* ordered Hf0.25Zr0.75As in P3m1: DFT (r2SCAN) lightness (L*) 74, a* value 4, CIELAB b* 10, CIELAB chroma C* 10
* YNi2Al in P63/mmc: DFT (r2SCAN) lightness (L*) 79, a* value -3, CIELAB b* 4, CIELAB chroma C* 5
* ZrNi4Ga3 in R-3m: DFT (r2SCAN) lightness (L*) 78, a* value -3, CIELAB b* 10, CIELAB chroma C* 10
* alpha-LuAlB4: DFT (r2SCAN) lightness (L*) 74, a* value 2, CIELAB b* 3, CIELAB chroma C* 4
* LaCu5In7 in Imm2: DFT (r2SCAN) lightness (L*) 86, a* value 1, CIELAB b* 3, CIELAB chroma C* 3
* Sr2Rh2Br in P63/mmc: r2SCAN+rVV10 lightness (L*) 70, a* value 2, CIELAB b* -2, CIELAB chroma C* 2
* PdRh2Te6 in P-31m: r2SCAN+rVV10 lightness (L*) 81, a* value 1, CIELAB b* 0.00, CIELAB chroma C* 1
* Nb3Rh2Au in P4/mmm: DFT (r2SCAN) lightness (L*) 83, a* value -1, CIELAB b* 6, CIELAB chroma C* 7